First-principles data

## low-density non-crystalline InGaZnO4 (mass density 5.53 g/cm³), O atom (neighbours Zn at 1.86 Å (which has 3 O), In at 2.03 Å (4 O), In at 2.19 Å (6 O); 2.82 Å from the defect) at an O vacancy (charge +2; the missing O was bonded to 2 In and 1 Ga; nearest metals In at 2.4 Å, In at 2.5 Å, Ga at 2.9 Å, Ga at 3.0 Å and Zn at 3.1 Å), 1 eV broadening, energy scale calibrated to ZnO's measured peak
LAK with a full core hole on r2SCAN geometries results
remark: such values missed their lab check; a learned potential made the glass
E_onset (O K-edge, σ = 0.25 Mb): 530.29 eV
centre of gravity of the oxygen K-edge X-ray absorption spectrum over 528–548 eV: 538.20 eV
O K-edge NEXAFS peak position (1st of 3): 530.7 eV
O K-edge absorption peak energy (2nd of 3 peaks): 534.5 eV
photon energy at the 3rd of 3 O K-edge absorption maxima: 544.1 eV

## a-In-Zn-O (cation ratio In:Zn = 1:1), O atom (neighbours In at 2.15 Å (which has 5 O), In at 2.21 Å (6 O), In at 2.26 Å (6 O), In at 2.45 Å (5 O)), defect-free, quenched sample 2, 1 eV broadening, energy scale calibrated to ZnO's measured peak
r2SCAN with a full core hole results
remark: such values missed their lab check; a learned potential made the glass
E_onset (O K-edge, σ = 0.25 Mb): 531.24 eV
centre of gravity of the oxygen K-edge X-ray absorption spectrum over 528–548 eV: 537.84 eV
O K-edge NEXAFS peak position (1st of 2): 533.0 eV
O K-edge absorption peak energy (2nd of 2 peaks): 537.6 eV